Simulation summary

Formula  System  Theory  Ni-C distance in the transition state (breaking bond) [Å]  Magnitude of the transition state's imaginary frequency (rigid slab) [cm-1]  Net Bader charge on the adsorbate in the transition state [e]  Zero-point correction to the forward barrier [eV]
reaction Ni(CO)4* → Ni(CO)3* + CO* on Ni-terminated δ-Ni2Si(100) (axes b < a < c) precovered with 22.9 Ni per nm²  in-plane cell area 1.05 nm²  rev-vdW-DF2  2.23  54  -1.20  -0.01